Simulation summary

LaAuSn (P63mc), (11-20) surface, 4.8 Å film by HSE06 -> ionization potential 3.65 eV
(001)-oriented Au2BaSiSe4 surface (No. 23), t_film = 12.4 Å by TM -> ionization potential 5.18 eV
Pb4O2SBr2 (No. 12), 2D sheet, 2 ML by HLE16 -> ionization potential 6.90 eV
CsLiTiF6 (P312), (11-20) surface, 5.3 Å film by HSE06 -> ionization potential 10.28 eV
(100)-oriented Ga4InAs2Sb3 surface (No. 119), t_film = 6.4 Å by HSE06 -> ionization potential 4.82 eV
(101)-oriented GaAuSe2 surface (No. 84), t_film = 17.6 Å by r2SCAN -> ionization potential 6.14 eV
Li2HfCl6, sheet by LDA -> ionization potential 8.31 eV
(010)-oriented Cd2Cs2OSe2 surface (No. 12), t_film = 4.3 Å by r²SCAN+D4 -> ionization potential 3.04 eV
(010)-oriented Pb5S3Te2 surface (No. 166), t_film = 4.3 Å by HISS -> ionization potential 5.15 eV
(010)-oriented LaO2 surface (No. 12), t_film = 8.2 Å by PBEsol -> ionization potential 3.70 eV
PbSe (lead selenide) (No. 194), (10-10) facet, t_film = 7.3 Å by PBEsol -> ionization potential 4.76 eV
CsAuSe3 (C2/c), (001) surface, 7.1 Å film by HSE06 -> ionization potential 5.35 eV